Computed values

compound	symmetry	theory	wire-grid PER at 193 nm [dB]	wire-grid transmittance T at λ = 193 nm [%]
CuAsO4	C2/c	Meep, on r2SCAN with the gap of HSE06	3.1	54